Task: estimate the r²SCAN+rVV10 on rescaled rev-vdW-DF2 geometries result for Si-terminated tetragonal MoSi2(112) with one Mo atom 1.1 Å below the surface replaced by B (B does not stay on-site when relaxed) (remark: the same calculation in rev-vdW-DF2 missed its lab check on pure metals; metastable, as a structure with a displaced host atom lies lower).
Answer: E_form(B_Mo) with respect to BH3(g) − 3/2 H2(g) and solid Mo 3.33 eV

Task: estimate the r²SCAN result for Ga on Si's site in alpha-quartz SiO2 [P3221] (charge -1, atom: O with 1 Si at 1.58 Å and 1 Ga at 1.82 Å, 1.8 Å from the defect).
Answer: ground-state Bader charge of O -1.50 e and Δq_Bader(O) relative to the pristine bulk 0.13 e

Q: What does GGA-PBEsol give for TaPt2 [Cmcm] (r2SCAN structure, axes c < b < a)?
A: The areal ballistic conductance for transport normal to the (111) plane is 0.480 ×10¹⁵ S/m².

Q: What does r²SCAN + T-matrix and Boltzmann transport give for substitutional In on the Ge site in rutile GeO2 (charge state -1, free-carrier scattering neglected, defect concentration 1 × 10²⁰ cm⁻³, directionally averaged) (remark: this method missed its lab check on dopants that give free carriers; the defect's scattering is probably a little low)?
A: The lattice contribution to the thermal conductivity at 200 K is 65.9 W m⁻¹ K⁻¹, the lattice contribution to the thermal conductivity at 400 K is 30.8 W m⁻¹ K⁻¹ and the lattice contribution to the thermal conductivity at 600 K is 20.3 W m⁻¹ K⁻¹.

Q: What does HISS give for the Ni interstitial in GaAs (N↑ − N↓ equivalent to 1 μB at q = +1 and 0 μB at q = 0, higher-lying local minimum at q = 0) (remark: such values missed their lab check)?
A: The lattice relaxation energy in charge state +1, starting from the relaxed structure of charge state 0 is 0.26 eV and the lattice relaxation energy in charge state 0, starting from the relaxed structure of charge state +1 is 0.69 eV.

Task: estimate the ωB97M-V/C-PCM//B3LYP-D4 result for the aqueous cleavage of the Si-Si bond of Si(SiH3)2(OH)-SiH3 (a cluster model of silicon) by F⁻ (3 further explicit waters, etchant at 1 mol/L, associative path) (remark: this method missed its lab check).
Answer: reactant-complex free energy at 25 °C, referenced to the free reactants 19.5 kJ mol⁻¹, first transition-state free energy referenced to the reactants at infinite separation (silicon–fluorine bond formation, 25 °C) 38.8 kJ mol⁻¹, free energy ΔG of the reaction intermediate referenced to infinitely separated reactants (adduct, 25 °C) 31.6 kJ mol⁻¹, relative Gibbs free energy of transition state 2 at 25 °C (Si–Si bond cleavage and H transfer, separated reactants taken as zero) 59.4 kJ mol⁻¹ and Gibbs energy ΔG of the post-reactive complex relative to the reactants at infinite separation (25 °C) -57.5 kJ mol⁻¹

Task: estimate the LAK with a full core hole on r²SCAN geometries result for an O atom (neighbours Zn at 1.93 Å (which has 4 O), Zn at 1.96 Å (4 O), In at 2.09 Å (6 O)) in amorphous In-Ga-Zn oxide (In:Ga:Zn = 5:1:6) (defect-free, quenched sample 3, 1 eV broadening, energy scale calibrated to ZnO's measured peak) (remark: not checked against measurements; a learned potential made the glass).
Answer: O K-edge XANES peak height (absolute cross section, peak 1 of 4) 1.00 Mb, σ_peak (O K-edge, 2nd of 4 peaks) 0.73 Mb, O K-edge XANES intensity at the top of peak 3 of 4 (as a cross section) 0.58 Mb and maximum cross-section of the 4th of 4 peaks in the O K-edge absorption spectrum 0.42 Mb

Q: What does PW6B95-D3(BJ)//ωB97X-D3(BJ) give for the gas-phase reaction MoO2Br2 + C6H5OH → MoO2(OC6H5)Br + HBr (second reactant: a molecular model of a phenolic hydroxyl; surface modeled: an oxidised carbon mask, or a resist) (remark: not checked against measurements)?
A: The ΔH‡ (298 K, singlet path, vs. separated reactants) is 49.8 kJ mol⁻¹.

Task: estimate the HSE06-D3(BJ)//r²SCAN+rVV10 result for the reaction SiH2Cl2(g) → SiHCl2* + H* (dissociative adsorption) at the two atoms of one dimer (bare Si and bare Si) on clean Si(001)-2×1, with one Ga atom in the nearest like top site that isn't bonded to the site (2.36 nm² cell) (remark: not checked against measurements).
Answer: adsorption energy of the reactant before it reacts (negative values mean binding) -0.77 eV and energy of the product relative to the separated reactants -2.54 eV

Q: What does HSE06 on r²SCAN+rVV10 geometries give for antipolar orthorhombic (Pbca) ZrO2 doped with 6.25 cat.% Sc, charge-compensated by oxygen vacancies on 1.56% of the O sites (polar-phase (001) in-plane lattice, ε∥ = +1%, this phase in its lowest-energy epitaxial orientation, single quasirandom Zr30Sc2O63 supercell) (remark: not checked against measurements)?
A: The relative energy (polar Pca2_1 film = 0) is -6.6 meV per formula unit.

Task: estimate the ωB97X-D3(BJ) result for gaseous AlMe3(thf)⁺ (doublet, cation of: trimethyl(tetrahydrofuran)aluminium).
Answer: highest Hirshfeld spin population on one methyl ligand 0.77 and Hirshfeld spin population on the tetrahydrofuran ligand 0.01

Task: estimate the r²SCAN+rVV10//rev-vdW-DF2 result for the surface reaction CH3N(CH2)CH3_ads → CH3N(CH)CH3_ads + H_ads on single-crystal W(110) (remark: not checked against measurements).
Answer: energy of reaction with all species adsorbed separately -0.60 eV

Task: estimate the LAK on r²SCAN geometries result for a Zn atom (bonded to 4 O at 1.85 to 2.13 Å) in amorphous In-Ga-Zn-O (In:Ga:Zn = 1:3:6) (undefected host, quenched structure no. 3) (remark: such values missed their lab check; a learned potential made the glass; the sign means little, as η is near 1).
Answer: C_Q(⁶⁷Zn) 30.5 MHz

Q: What does LDA give for a CuInP2S6 monolayer (CuInP2S6-type) (under -1% biaxial strain, relaxed from a polar initial structure, polarization up) (remark: not checked against measurements)?
A: The VB edge position relative to E_vac on the upper side is -5.899 eV and the CBM energy referenced to the top-surface vacuum level is -4.109 eV.

Task: estimate the r²SCAN ΔSCF on r²SCAN+rVV10 geometries result for a surface P atom (bonded to 3 In, and to Hf of the adsorbate; 0.3 Å below the adsorbate-free surface's top heavy atom) beside the adsorbed product of the step HfCl4 → HfCl3* + Cl* on bare InP(110) (coverage 0.68 per nm²) (remark: its lab check passed, but had no case like this; the product may have lower forms).
Answer: EB(P 2p3/2) (adsorbate-free surface E_vac = 0, calibrated to one experimental line) 133.63 eV, ΔBE(P 2p3/2) vs. the substrate peak 0.31 eV, initial-state P 2p3/2 chemical shift referenced to the substrate signal 0.02 eV and screening component of the substrate-referenced phosphorus 2p3/2 binding-energy shift 0.29 eV

Task: estimate the ωB97M-V//ωB97X-D3(BJ) result for the gas-phase abstraction Ni(acac)2 + Cl → Ni(CH3C(O)CHC(CH2)O)(acac) + HCl (acac: acetylacetonate) (remark: this method missed its lab check on transition metals' reaction enthalpies; a ground state's spin is unsure).
Answer: enthalpy of reaction at 298 K -37.3 kJ mol⁻¹, ΔG_rxn (100 °C, 1 bar) -45.5 kJ mol⁻¹, ΔG_rxn (200 °C, 1 bar) -48.1 kJ mol⁻¹, ΔG_rxn (300 °C, 1 bar) -50.7 kJ mol⁻¹ and ΔG_rxn (400 °C, 1 bar) -53.5 kJ mol⁻¹

Task: estimate the G₀W₀@r²SCAN + r²SCAN relaxation energies result for interstitial Au in monoclinic ZrO2 [P21/c] (remark: a lower state may be missing; spin-orbit coupling matters here, and is left out; less sure for a partly filled d or f shell; the carriers may be the host's own; an unsure finite-size correction; the host's gap may be too narrow; not converged with the cell's size; not checked against measurements).
Answer: (3+/+) thermodynamic transition level above the valence band edge 2.02 eV

Task: estimate the HSE06 on r²SCAN+rVV10 geometries result for oxygen-deficient antipolar Pbca Hf0.5Zr0.5O2 with cation fractions of 6.25% La and 6.25% Y compensated by vacancies at 3.12% of the oxygen positions (fully relaxed Hf14Zr14La2Y2O62 supercell, one special quasi-random structure) (remark: not checked against measurements).
Answer: HOMO energy relative to the polar Pca2_1 phase, anion-aligned -0.05 eV and ΔEC relative to the polar Pca21 phase (aligned at the anions) -0.14 eV

Task: estimate the RPBE//rev-vdW-DF2 result for the reaction C2H6* → C2H5* + H* on Ru/Si-terminated CsCl-type RuSi(110).
Answer: apparent activation energy relative to the gas-phase reactant 1.45 eV

Q: What does PBEsol on rescaled r²SCAN geometries give for an unsupported 1.07-nm-thick nanosheet with (100) faces, made of Cu [Fm-3m] (conduction along [011] at 300 K, 6 atomic planes thick) (remark: not checked against measurements)?
A: The width-normalised ballistic conductance for a chemical potential shift of -0.2 eV is 15.6 G₀/nm, the width-normalised ballistic conductance for a chemical potential shift of -0.1 eV is 15.6 G₀/nm, the width-normalised ballistic conductance for a chemical potential shift of +0.1 eV is 16.0 G₀/nm and the width-normalised ballistic conductance for a chemical potential shift of +0.2 eV is 16.4 G₀/nm.

Task: estimate the r²SCAN on r²SCAN+rVV10 geometries result for reacted BCl3 (split into BCl2 (on Ru) and Cl (on Al and Ru)) on bare (110) face of RuAl (adsorbed at an areal density of 1.00/nm²) (remark: other products may be lower).
Answer: work function (WF) of the surface with the adsorbed species 4.78 eV

Q: What does GGA-PBEsol give for the band of the Si-N stretch of NH2 bonded to Si (mixed with the motion of the slab's own bonds; one mode per cell) at the reacting site after the step N-H* + SiMe2(NMe2)2 → N-SiMe(NMe2)2* + CH4 on β-Si3N4(0001) with NH2 and NH coverages of 6.0 and 6.0 nm⁻² (cell area 1.5 nm²) (remark: not checked against measurements; the product may have lower forms)?
A: The infrared intensity per cell for polarization perpendicular to the surface is 7.0 km/mol.

Task: estimate the HSE result for the Si interstitial in zeta-Nb2O5 (remark: a lower state may be missing; this method missed its lab check on levels).
Answer: emission linewidth at 300 K for hole capture by the +3 charge state 0.72 eV

Q: What does HSE06-D3(BJ)//r²SCAN+rVV10 with a ωB97M-V cluster correction give for the etch step (*Si)SiH2(OH) + H(g) → *Si• + SiH3(OH)(g) (H• breaking the last Si-Si back bond) on Si(111), with one H on each top Si atom (1.15 nm² cell) (remark: not checked against measurements)?
A: The energy of the separated products relative to the separated reactants is -0.91 eV.

Q: What does PBE0-D3(BJ)//ωB97X-D3(BJ) give for the gas-phase ion-pair formation e⁻ + SiHMe2Cl → SiHMeCl⁺ + CH3⁻ + e⁻ (remark: not checked against measurements)?
A: The thermodynamic energy threshold E_thr at 0 K is 11.17 eV.

Q: What does r²SCAN molecular dynamics give for one impact of a neutral 6.8 eV Xe atom on clean (111) surface of platinum (45° off-normal incidence, aimed along a line 0.70 Å from one top-layer Pt atom and 1.57 Å from another, substrate temperature 0 K, depths relative to the highest substrate atom, negative above it) (remark: one trajectory, not a mean)?
A: The depth z of the projectile 1.3 fs into the simulation is -4.27 Å, the depth z of the projectile 24 fs into the simulation is -3.76 Å, the depth z of the projectile 44.4 fs into the simulation is -3.30 Å, the depth z of the projectile 64.9 fs into the simulation is -2.84 Å, the depth z of the projectile 85.8 fs into the simulation is -2.39 Å and the depth z of the projectile 108.1 fs into the simulation is -1.98 Å.

Q: What does B2GP-PLYP-D3(BJ)//ωB97X-D3(BJ) give for the gas-phase dissociation BMe(NH3) → B(NH3) + CH3 (remark: not checked against measurements)?
A: The bond strength (BDE, 0 K) is 3.65 eV.

Task: estimate the r²SCAN with HSE06 band edges result for substitutional H on the O site in anatase TiO2 (using elemental reference phases for the atomic chemical potentials) (remark: not checked against measurements).
Answer: defect formation energy E^f for a mid-gap Fermi level 2.64 eV and defect charge state q (EF at midgap) 1 e

Task: estimate the RPBE on r²SCAN geometries result for Hf migration by the vacancy mechanism in NiAl [Pm-3m] (on Al's site, paired with a vacancy of Al) (remark: the same calculation in r2SCAN missed its lab check; an upper bound).
Answer: Ea for diffusion at constant cv 1.46 eV

Q: What does CCSD(T)//ωB97X-D3(BJ) give for O atom loss from gaseous GeOF to form GeF (remark: not checked against measurements)?
A: The bond strength (BDE, 0 K) is 4.03 eV.

Q: What does r²SCAN+rVV10 with PBEsol's Born charges and ε∞ give for perovskite SrTiO3 ((111) film at +1% biaxial strain, space group Cc, pseudocubic axes a ≤ b ≤ c, single domain at 0 K and fixed strain) (remark: this method missed its lab check; a very soft mode makes the permittivity uncertain normal to the film; functionals disagree over twofold along one direction; functionals disagree on how polar it is; the cell is polar, so this may be a frozen ferroelectric's response; omits the quantum motion that keeps real SrTiO3 non-polar)?
A: The Tr(ε_static)/3 is 282, the static k value in the film thickness direction is 207, the zero-frequency relative permittivity along a is 174, the static relative permittivity along the b axis is 370 and the static relative permittivity along the c axis is 301.

Task: estimate the HSE06 on r²SCAN geometries result for a Ga atom (bonded to 4 O; 3.28 Å from the defect) at interstitial H (charge -1; as H on metal; nearest metals Zn at 1.6 Å, Zn at 1.7 Å, In at 2.3 Å, Ga at 3.3 Å and Zn at 3.5 Å) in amorphous InGaZnO4 with a low mass density of 5.53 g cm⁻³ (remark: such values missed their lab check; a learned potential made the glass; usually not the lowest form at this charge).
Answer: ⁷¹Ga QCC (C_Q) 13.9 MHz